Compound & Symmetry & Case & lab value & Functional & Remark & Result \\
\hline
tetragonal NbHf$_4$N$_5$ & I4/m, #87 & - & - & DFT-r2SCAN & - & net magnetic moment μ 0.00 μ_B/atom \\
orthorhombic zinc germanium diarsenide (ZnGeAs$_2$) & Pna2$_1$, #33 & - & - & DFT-HSE06 & - & net magnetic moment μ 0.00 μ_B/atom \\
hexagonal Al$_6$Ba$_4$O$_{13}$ & P6$_3$mc, #186 & - & - & an optimally tuned hybrid with spin-orbit coupling & - & theoretical E$_{gap}$ 3.26 eV \\
orthorhombic scandium sesquiselenide (Sc$_2$Se$_3$) & Fddd, #70 & - & - & DFT-HSE06 & - & net magnetic moment μ 0.00 μ_B/atom \\
cubic Tc$_2$WV & Fm$\bar{3}$m, #225 & - & - & DFT-r2SCAN & - & ΔH$_f$ -0.23 eV atom⁻¹ \\
Sc$_2$ZnO$_4$ spinel & - & temperature: 300, mass of: Zn, mass: 200.0 & - & Boltzmann equation in r2SCAN, with Zn's mass set to 200 & - & relative coherence contribution to the lattice thermal conductivity at 300 K (BTE, r2SCAN, one element's mass changed) 5.69 %; Γ$_{4ph}$/Γ$_{total}$ of heat-carrying phonons at 300 K (r2SCAN, BTE, mass of one element changed) 4.4 %; Λ$_{50}$ at 300 K (phonon BTE, r2SCAN, mass of one element changed) 36.6 nm; lattice thermal conductivity along the a axis at 300 K from the Boltzmann transport equation in r2SCAN with the atomic mass of one element changed 11.85 W/(m·K); b-axis lattice thermal conductivity at 300 K (BTE, r2SCAN) with the atomic mass of one element changed 11.85 W/(m·K); lattice thermal conductivity along the c axis at 300 K (BTE, r2SCAN, one element's mass modified) 11.85 W/(m·K) \\
tetragonal ZnHgGeS$_4$ & I$\bar{4}$, #82 & (103) facet & - & DFT-r2SCAN & - & surface energy per unit area 0.49 J m-2 \\
beta-selenious anhydride & - & - & - & HSE06+D3 & - & net magnetic moment μ 0.00 μ_B/atom \\
orthorhombic lutetium hydride oxide (LuHO) & Pnma, #62 & (011) facet & - & DFT-r2SCAN & - & surface energy per unit area 0.86 J m-2 \\
SrCaZr2O6 & Pmc21 & - & - & DFT-HSE06 & - & theoretical minimum direct energy gap 5.53 eV \\
hexagonal Zn$_3$Zr & P6$_3$/mmc, #194 & - & - & DFT-PBEsol & - & volume 15.7 Å³/atom \\
monoclinic Ti$_2$In$_3$ScSe$_{10}$ & C2/m, #12 & - & - & r2SCAN+rVV10 & - & bulk modulus 41 GPa \\
Mo2TcSi & P42/mmc & (221) surface & - & DFT-r2SCAN & - & WF 4.23 eV \\
chalcopyrite MgSiP2 & I-42d & temperature: 300 & - & DFT-r2SCAN & - & lattice thermal conductivity κ$_L$ in the c direction at 300 K from the phonon BTE with the r2SCAN functional 26.07 W/(m·K) \\
orthorhombic MoTi$_3$C$_3$ & Cmcm, #63 & - & - & r2SCAN, from the optical spectrum & - & plasma frequency of the Drude term 3.00 eV \\
tetragonal BeMgSi$_2$As$_4$ & I$\bar{4}$, #82 & - & - & DFT-r2SCAN & - & theoretical density 3.82 g cm⁻³; energy above the convex hull of competing phases 47 meV atom⁻¹ \\
tetragonal Zn$_4$Ge$_3$Se$_{10}$ & I$\bar{4}$2d, #122 & - & - & AMSET (on r2SCAN's bands) & - & electron mobility in the photodiode 194.2 cm² V⁻¹ s⁻¹; μ$_p$ in the photodiode 28.1 cm² V⁻¹ s⁻¹ \\
monoclinic zirconium tungstate (ZrW$_2$O$_8$) & C2/m, #12 & (001) facet & - & DFT-r2SCAN & - & E$_{vac}$ − E$_{VBM}$ 9.42 eV \\
monoclinic bismuth orthoborate (BiBO$_3$) & Cc, #9 & - & - & DFT-HSE06 & - & theoretical E$_{gap}$ 4.50 eV \\
monoclinic Ta$_3$O$_6$N & Cm, #8 & (30$\bar{1}$) facet & - & DFT-r2SCAN & may be polar & surface energy per unit area 1.30 J m-2 \\
GeSiB5 & C2/m & - & - & r2SCAN+rVV10 & - & rigidity modulus 142 GPa; Young's modulus 331 GPa \\
Na2N2O3 & P-1 & - & - & r2SCAN+rVV10 & - & volume 11.5 Å³/atom \\
rhombohedral W$_2$Pb$_3$O$_9$ & R$\bar{3}$m, #166 & - & - & r2SCANh & - & theoretical E$_{gap}$ 3.69 eV \\
rhombohedral lead(II) titanate (PbTiO$_3$) & R$\bar{3}$c, #167 & - & PbTiO3 (P4mm): density = 7.94 g/cm³ & DFT-r2SCAN & - & theoretical density 8.26 g cm⁻³; cohesive energy of the solid 5.72 eV atom⁻¹ \\